Calculated properties

Compound; Symmetry; System; Method; Remark; Electron affinity [eV]
SSe3W2; C2/m; freestanding sheet, 1 monolayer; LDA; doubtful; 3.95
InSb; -; (110)-oriented slab, ~9 Å thick, outermost Sb replaced by As; PBEsol+D3(BJ); -; 3.97